intermetallic TiNbNi2Zn2 (space group P-3m1, trigonal), biaxially strained by +0.75% in the (0001) plane / HLE17 / D(E) averaged from about 0.2 eV below to about 0.2 eV above EF 0.668 states/eV per atom
kotulskite (palladium monotelluride) (space group P6_3/mmc, hexagonal) / LDA / D(E) averaged from about 0.2 eV below to about 0.2 eV above EF 0.495 states/eV per atom / mean Fermi velocity ⟨vF⟩ 5.972 10⁵ m/s
Cd3SbCl3 (space group Pm-3m, cubic) / LDA / D(E) averaged from about 0.2 eV below to about 0.2 eV above EF 0.116 states/eV per atom
SnSi4CGe4 (space group I-4m2, tetragonal) / PBEsol / D(E) averaged from about 0.2 eV below to about 0.2 eV above EF 0.198 states/eV per atom